Formula & Space group & Theory & ΔH_f [eV/atom] \\
\hline
monoclinic Ta2Fe4O9 & Cc & r2SCAN+U & -2.29 \\